Calculated properties

lithium ruthenium platinum germanide (LiRuPtGe) [Pnma]; DFT (PBEsol); net moment: 0.00 μB per atom
chalcopyrite AgAlS₂; DFT (r2SCAN); theoretical Kane energy of the transition across the least direct gap: 1.87 eV
Na2Ta4O11 [R-3c]; DFT (r2SCAN); static permittivity: 53.8
RaPdO2 [Cmcm]; r²SCAN+rVV10; energy of formation: -1.76 eV per atom
Li2YS2 [P-3m1]; r²SCAN+rVV10; volume: 17.4 Å³ per atom
zinc-blende GaAs [F-43m]; HSE06, on the structure from r²SCAN+rVV10, of the electrons alone, at long wavelengths; birefringence in HSE06: 0.000; refractive index in HSE06: 3.272 [experiment: refractive index 3.6 (at 1-2 THz)]
ramsdellite TiO2 [Pnma]; r²SCAN+rVV10; net moment: 0.00 μB per atom
Rh2Cd5 [Pbam]; DFT (r2SCAN); net moment: 0.00 μB per atom